Th3YP4 (Pm-3m); r2SCAN; imaginary part of the dielectric constant due to interband transitions at 0.5 eV: 10; imaginary part of the dielectric constant due to interband transitions at 0.75 eV: 2.0; imaginary part of the dielectric constant due to interband transitions at 1 eV: 1.2; imaginary part of the dielectric constant due to interband transitions at 1.25 eV: 1.1; imaginary part of the dielectric constant due to interband transitions at 1.5 eV: 0.82; imaginary part of the dielectric constant due to interband transitions at 2 eV: 2.8
ScCr2C2 (Fddd); r2SCAN; imaginary part of the dielectric constant due to interband transitions at 0.5 eV: 76; imaginary part of the dielectric constant due to interband transitions at 0.75 eV: 41; imaginary part of the dielectric constant due to interband transitions at 1 eV: 34; imaginary part of the dielectric constant due to interband transitions at 1.25 eV: 27; imaginary part of the dielectric constant due to interband transitions at 1.5 eV: 22; imaginary part of the dielectric constant due to interband transitions at 2 eV: 15
Zr2VPdN (P4/mmm); r2SCAN; imaginary part of the dielectric constant due to interband transitions at 0.5 eV: 41; imaginary part of the dielectric constant due to interband transitions at 0.75 eV: 36; imaginary part of the dielectric constant due to interband transitions at 1 eV: 26; imaginary part of the dielectric constant due to interband transitions at 1.25 eV: 19; imaginary part of the dielectric constant due to interband transitions at 1.5 eV: 22; imaginary part of the dielectric constant due to interband transitions at 2 eV: 21
Rh5RuTa6 (Immm); r2SCAN; imaginary part of the dielectric constant due to interband transitions at 3 eV: 21; imaginary part of the dielectric constant due to interband transitions at 5 eV: 12
Bi3GaPd12 (P4/mmm); r2SCAN; imaginary part of the dielectric constant due to interband transitions at 0.5 eV: 32; imaginary part of the dielectric constant due to interband transitions at 0.75 eV: 28; imaginary part of the dielectric constant due to interband transitions at 1 eV: 38; imaginary part of the dielectric constant due to interband transitions at 1.25 eV: 40; imaginary part of the dielectric constant due to interband transitions at 1.5 eV: 40; imaginary part of the dielectric constant due to interband transitions at 2 eV: 38
ordered HfSb0.5As0.5 (P6_3/mmc); r2SCAN; imaginary part of the dielectric constant due to interband transitions at 3 eV: 14; imaginary part of the dielectric constant due to interband transitions at 5 eV: 9.4
Pd6HfMg (P4/mmm); r2SCAN; imaginary part of the dielectric constant due to interband transitions at 0.5 eV: 28; imaginary part of the dielectric constant due to interband transitions at 0.75 eV: 14; imaginary part of the dielectric constant due to interband transitions at 1 eV: 13; imaginary part of the dielectric constant due to interband transitions at 1.25 eV: 11; imaginary part of the dielectric constant due to interband transitions at 1.5 eV: 13; imaginary part of the dielectric constant due to interband transitions at 2 eV: 26
Cu3Pd4Mg (P4/mmm); r2SCAN; imaginary part of the dielectric constant due to interband transitions at 3 eV: 9.4; imaginary part of the dielectric constant due to interband transitions at 5 eV: 6.0
In5Au2Sc4 (P2/m); r2SCAN; imaginary part of the dielectric constant due to interband transitions at 3 eV: 14; imaginary part of the dielectric constant due to interband transitions at 5 eV: 6.9
Ir3MgCa2Si4 (P-4m2); r2SCAN; imaginary part of the dielectric constant due to interband transitions at 0.5 eV: 85; imaginary part of the dielectric constant due to interband transitions at 0.75 eV: 59; imaginary part of the dielectric constant due to interband transitions at 1 eV: 46; imaginary part of the dielectric constant due to interband transitions at 1.25 eV: 31; imaginary part of the dielectric constant due to interband transitions at 1.5 eV: 23; imaginary part of the dielectric constant due to interband transitions at 2 eV: 9.9
CaBe2Ge2-type Pd2SrSb2; r2SCAN; imaginary part of the dielectric constant due to interband transitions at 3 eV: 6.9; imaginary part of the dielectric constant due to interband transitions at 5 eV: 7.2
CuCaP2 (Fmm2); r2SCAN; imaginary part of the dielectric constant due to interband transitions at 3 eV: 7.6; imaginary part of the dielectric constant due to interband transitions at 5 eV: 9.6
FeCu3S8 (R-3); r2SCAN; imaginary part of the dielectric constant due to interband transitions at 3 eV: 8.6; imaginary part of the dielectric constant due to interband transitions at 5 eV: 4.9
In2CuPtLa (P4/nmm); r2SCAN; imaginary part of the dielectric constant due to interband transitions at 3 eV: 9.6; imaginary part of the dielectric constant due to interband transitions at 5 eV: 7.6
ScRuAl4 (Pmma); r2SCAN; imaginary part of the dielectric constant due to interband transitions at 0.5 eV: 22; imaginary part of the dielectric constant due to interband transitions at 0.75 eV: 22; imaginary part of the dielectric constant due to interband transitions at 1 eV: 24; imaginary part of the dielectric constant due to interband transitions at 1.25 eV: 32; imaginary part of the dielectric constant due to interband transitions at 1.5 eV: 33; imaginary part of the dielectric constant due to interband transitions at 2 eV: 22
MgCa (Pm-3m); r2SCAN; imaginary part of the dielectric constant due to interband transitions at 3 eV: 5.5; imaginary part of the dielectric constant due to interband transitions at 5 eV: 1.8
Ru3MnY2 (P6_3/mmc); r2SCAN; imaginary part of the dielectric constant due to interband transitions at 3 eV: 19; imaginary part of the dielectric constant due to interband transitions at 5 eV: 7.8
Th4GeAsTe2 (P2/m); r2SCAN+rVV10; imaginary part of the dielectric constant due to interband transitions at 3 eV: 8.0; imaginary part of the dielectric constant due to interband transitions at 5 eV: 12
Zn2Pt2ScSr (P-3m1); r2SCAN; imaginary part of the dielectric constant due to interband transitions at 0.5 eV: 42; imaginary part of the dielectric constant due to interband transitions at 0.75 eV: 24; imaginary part of the dielectric constant due to interband transitions at 1 eV: 16; imaginary part of the dielectric constant due to interband transitions at 1.25 eV: 16; imaginary part of the dielectric constant due to interband transitions at 1.5 eV: 16; imaginary part of the dielectric constant due to interband transitions at 2 eV: 14
Ni7TaAs2 (I4/mmm); r2SCAN; imaginary part of the dielectric constant due to interband transitions at 0.5 eV: 70; imaginary part of the dielectric constant due to interband transitions at 0.75 eV: 60; imaginary part of the dielectric constant due to interband transitions at 1 eV: 34; imaginary part of the dielectric constant due to interband transitions at 1.25 eV: 45; imaginary part of the dielectric constant due to interband transitions at 1.5 eV: 43; imaginary part of the dielectric constant due to interband transitions at 2 eV: 25
NiLaCa2 (Amm2); r2SCAN; imaginary part of the dielectric constant due to interband transitions at 0.5 eV: 46; imaginary part of the dielectric constant due to interband transitions at 0.75 eV: 47; imaginary part of the dielectric constant due to interband transitions at 1 eV: 39; imaginary part of the dielectric constant due to interband transitions at 1.25 eV: 23; imaginary part of the dielectric constant due to interband transitions at 1.5 eV: 17; imaginary part of the dielectric constant due to interband transitions at 2 eV: 12
SrCu4Ag (Cmmm); r2SCAN; imaginary part of the dielectric constant due to interband transitions at 0.5 eV: 71; imaginary part of the dielectric constant due to interband transitions at 0.75 eV: 27; imaginary part of the dielectric constant due to interband transitions at 1 eV: 19; imaginary part of the dielectric constant due to interband transitions at 1.25 eV: 19; imaginary part of the dielectric constant due to interband transitions at 1.5 eV: 12; imaginary part of the dielectric constant due to interband transitions at 2 eV: 8.4
AlGa2Y (P4/mmm); r2SCAN; imaginary part of the dielectric constant due to interband transitions at 3 eV: 14; imaginary part of the dielectric constant due to interband transitions at 5 eV: 6.8
AlZn2MgBa (I4mm); r2SCAN; imaginary part of the dielectric constant due to interband transitions at 0.5 eV: 51; imaginary part of the dielectric constant due to interband transitions at 0.75 eV: 40; imaginary part of the dielectric constant due to interband transitions at 1 eV: 35; imaginary part of the dielectric constant due to interband transitions at 1.25 eV: 33; imaginary part of the dielectric constant due to interband transitions at 1.5 eV: 22; imaginary part of the dielectric constant due to interband transitions at 2 eV: 16
ordered RuI2.5Br0.5 (Amm2); r2SCAN+rVV10; imaginary part of the dielectric constant due to interband transitions at 0.5 eV: 2.4; imaginary part of the dielectric constant due to interband transitions at 0.75 eV: 2.4; imaginary part of the dielectric constant due to interband transitions at 1 eV: 1.5; imaginary part of the dielectric constant due to interband transitions at 1.25 eV: 1.8; imaginary part of the dielectric constant due to interband transitions at 1.5 eV: 4.4; imaginary part of the dielectric constant due to interband transitions at 2 eV: 6.3
Sn2Zn2Sc (Cmcm); r2SCAN; imaginary part of the dielectric constant due to interband transitions at 3 eV: 19; imaginary part of the dielectric constant due to interband transitions at 5 eV: 6.8
Cd2PdRhLi4 (P-4m2); r2SCAN; imaginary part of the dielectric constant due to interband transitions at 3 eV: 7.0; imaginary part of the dielectric constant due to interband transitions at 5 eV: 2.3
Sr4Sb2N (I4/mmm); r2SCAN+rVV10; imaginary part of the dielectric constant due to interband transitions at 0.5 eV: 17; imaginary part of the dielectric constant due to interband transitions at 0.75 eV: 8.1; imaginary part of the dielectric constant due to interband transitions at 1 eV: 4.9; imaginary part of the dielectric constant due to interband transitions at 1.25 eV: 3.0; imaginary part of the dielectric constant due to interband transitions at 1.5 eV: 0.65; imaginary part of the dielectric constant due to interband transitions at 2 eV: 0.61
AgNiLa2 (P2_1/m); r2SCAN; imaginary part of the dielectric constant due to interband transitions at 0.5 eV: 69; imaginary part of the dielectric constant due to interband transitions at 0.75 eV: 50; imaginary part of the dielectric constant due to interband transitions at 1 eV: 34; imaginary part of the dielectric constant due to interband transitions at 1.25 eV: 24; imaginary part of the dielectric constant due to interband transitions at 1.5 eV: 21; imaginary part of the dielectric constant due to interband transitions at 2 eV: 17
PdRu5Ta6 (Immm); r2SCAN; imaginary part of the dielectric constant due to interband transitions at 0.5 eV: 106; imaginary part of the dielectric constant due to interband transitions at 0.75 eV: 54; imaginary part of the dielectric constant due to interband transitions at 1 eV: 28; imaginary part of the dielectric constant due to interband transitions at 1.25 eV: 24; imaginary part of the dielectric constant due to interband transitions at 1.5 eV: 21; imaginary part of the dielectric constant due to interband transitions at 2 eV: 27
Sn3Sb4 (R-3m); r2SCAN+rVV10; imaginary part of the dielectric constant due to interband transitions at 0.5 eV: 140; imaginary part of the dielectric constant due to interband transitions at 0.75 eV: 181; imaginary part of the dielectric constant due to interband transitions at 1 eV: 170; imaginary part of the dielectric constant due to interband transitions at 1.25 eV: 78; imaginary part of the dielectric constant due to interband transitions at 1.5 eV: 46; imaginary part of the dielectric constant due to interband transitions at 2 eV: 22
FeMnAs (P-62m); r2SCAN; imaginary part of the dielectric constant due to interband transitions at 0.5 eV: 65; imaginary part of the dielectric constant due to interband transitions at 0.75 eV: 49; imaginary part of the dielectric constant due to interband transitions at 1 eV: 35; imaginary part of the dielectric constant due to interband transitions at 1.25 eV: 26; imaginary part of the dielectric constant due to interband transitions at 1.5 eV: 23; imaginary part of the dielectric constant due to interband transitions at 2 eV: 17